Compound  Symmetry  Case  Method  Result
BiMgCrO5  P2_1/c  bands: r2scan  constrained RPA (on r²SCAN's bands without spin)  cRPA Hubbard U for the frontier d bands 3.4 eV; constrained-RPA Hund's rule coupling in the frontier d manifold 0.37 eV; U/W (cRPA, frontier d bands) 5.51; ratio of the intersite electron-transfer energy cost to the hopping-induced orbital broadening 3.99
ecandrewsite (zinc metatitanate)  -  neutral Zn vacancy (V_Zn), Zn-rich  r2SCAN  formation energy E_f 6.3 eV
Ti3C2As  P6_3/mmc  (10-12) face  PBEsol  work function Φ 3.6 eV
V2SiO5  Fddd  start: r²SCAN  G0W0 from r²SCAN  Eg (G0W0/r2SCAN) 2.06 eV; G0W0/r2SCAN lowest spin-allowed direct bandgap 2.15 eV; CBM spin splitting (G0W0, r²SCAN starting point) 0.00 eV; VBM spin splitting from G0W0 with an r2SCAN starting point 0.00 eV